Computed values

* Cs2SrV4O12 (P4/mmm, #123), neutral vanadium-site vacancy (v_V), 38 atoms per supercell, pure elements as reference: DFT-PBE (remark: doubtful) formation energy 10.48 eV
* Sc2InN3 (P-3m1), neutral N vacancy (next to 6 Sc), 24-atom cell, from the pure elements: PW91 (remark: doubtful: it includes the strain energy of another functional's geometry) formation energy 4.16 eV
* CaSbAsO6 (P312, #149), neutral oxygen-site vacancy (VO), 27 atoms per supercell, pure elements as reference: revTPSS (remark: doubtful: it includes the strain energy of another functional's geometry) formation energy 3.47 eV
* RuB2 (Pmmn, #59), neutral carbon in an interstitial position (C_i), B-rich limit, 24-atom supercell: DFT-r2SCAN formation energy 5.47 eV
* GeS2 (Ibam, #72), neutral sulfur-site vacancy (VS), -2.4% biaxial (001) strain, 36-atom supercell, Ge-rich conditions: SevenNet-0+D3(BJ) (machine-learned potential) formation energy 0.85 eV
* D024 HfPd3 (P63/mmc), neutral Hf vacancy (site 2 of 2), 32-atom cell, Hf-rich: MACE-MPA-0 (machine-learned potential) formation energy 4.58 eV
* ordered Zr0.5Ti0.5Si (Pmn21, #31), neutral silicon-site vacancy (VSi) (next to 2 Si, 3 Ti and 4 Zr), 32 atoms per supercell, pure elements as reference: DFT-r2SCAN (remark: doubtful: it includes the strain energy of another functional's geometry) formation energy 2.92 eV
* ordered Sn0.25Si0.75O2 (Cmmm, #65), neutral oxygen-site vacancy (VO) (next to 2 Si and 1 Sn), 24 atoms per supercell, pure elements as reference: SevenNet-l3i5 (machine-learned potential) formation energy 4.36 eV
* ScTaC2 (P63/mmc), neutral Ta-on-Sc antisite, 32-atom cell, from the pure elements: DFT-PBEsol formation energy -0.50 eV
* CSi7 (Amm2, #38), neutral carbon-site vacancy (VC), C-rich limit, 32-atom supercell: PET-MAD-S 1.6 (machine-learned potential) formation energy 1.47 eV
* In2GaAlO6 (R3, #146), neutral antisite indium on the aluminum sublattice (InAl), 40 atoms per supercell, pure elements as reference: PET-OMAD-S (machine-learned potential) formation energy 3.82 eV
* Pb8SSe3Te4 (C2/m, #12), neutral tellurium-site vacancy (VTe) (site 1 of 2), 32 atoms per supercell, pure elements as reference: DFT-PBE (remark: doubtful: it includes the strain energy of another functional's geometry) formation energy 1.75 eV